Calculated properties

PET-MAD-S 1.6 (machine-learned potential) predicts that ordered InP0.75Sb0.25 [Pmm2, No. 25] (remark: without LO-TO splitting) has a highest Γ-point phonon frequency of 318 1/cm. PBEsol predicts that SrLu2Se4 [Fd-3m, No. 227] has a Voigt–Reuss–Hill shear modulus of 6.05 GPa, a Young's modulus (Voigt–Reuss–Hill average) of 17.47 GPa, a c11 of 52.29 GPa, a c12 of 51.12 GPa and a c44 of 17.46 GPa. PBEsol gives Y3Au2CuAl3 [P-62m, No. 189] a room-temperature resistivity of 26.6 μΩ·cm. HSE06 predicts that SrWO4 [R-3m, No. 166] has a calculated smallest valence-to-conduction band gap at the same k-point of 3.669 eV. HSE06 predicts that CaCo2SiSb [I4mm] has an electronic density of states near the Fermi level (within about 0.2 eV) of 0.230 states/eV per atom. r2SCAN predicts that Ta2VMoGa2 [P-4m2] has a lowest Γ-point phonon frequency excluding acoustic modes (imaginary reported as negative) of 62.68 1/cm. PBEsol predicts that SrCu2P [I-4m2] (remark: without LO-TO splitting) has a highest Γ-point phonon frequency of 338 1/cm. SevenNet-0 (machine-learned potential) gives NiAu4Cu2 [I4/mmm, No. 139] a Voigt–Reuss–Hill shear modulus of 27.15 GPa, a Young's modulus (Voigt–Reuss–Hill average) of 76.05 GPa, a c11 of 179.9 GPa, a c12 of 116.4 GPa, a c13 of 116.6 GPa and a c33 of 124.9 GPa. HSE06 gives BiBr3 [C2/m, No. 12] (-0.5% biaxial strain in the (001) plane) a calculated band-gap energy of 3.49 eV. PBEsol predicts that Cs2Pt3Se4 [Fmmm, No. 69] has a relative permittivity ε_r (electronic contribution, averaged over directions) of 7.127 and a n_∞ (orientational average) of 2.670. HSE06 gives Eu2FeH6 [Fm-3m, No. 225] (-0.5% biaxial strain in the (001) plane) a V/N of 10.8 Å³/atom. HSE06 gives Zn6Se5S [P31m, No. 157] a calculated band-gap energy of 2.58 eV. MACE-MPA-0 (machine-learned potential) predicts that anti-Ruddlesden–Popper Ca4Bi2O has a formation energy per atom of -1.55 eV/atom. Measurements on HgS (red HgS, P3121) find a band gap of 2.1 eV. AM05 predicts that HgS [R3m, No. 160] has a calculated band-gap energy of 0.00 eV. r2SCAN gives TaRh2Al3 [P4/mmm, No. 123] a V/N of 14.3 Å³/atom. revPBE0 predicts that CdZn3SeTe3 [R3m] (at 2 GPa) has a calculated band-gap energy of 2.57 eV.